Simulation summary

r2SCAN meta-GGA run on Th2B2C3 in Pnnm finished: unscreened plasma energy of free electrons = 2.94 eV, least unscreened plasma energy over polarisations = 1.37 eV, lowest plasmon = 15.92 eV, sunlight absorbed by an opaque piece = 56 %, daylight through a 10 nm film = 32 %, width of hyperbolic range = 0.37 eV